Computed values

crystal & symmetry & system & method & result \\
\hline
TiCo$_{2}$Hg & Fm-3m & - & GGA-PBE & calculated band gap E$_{g}$ 0.00 eV \\
GaAs & - & (110) film, about 8 Å thick, with Sb for the outermost As & r²SCAN & ionization energy 4.66 eV \\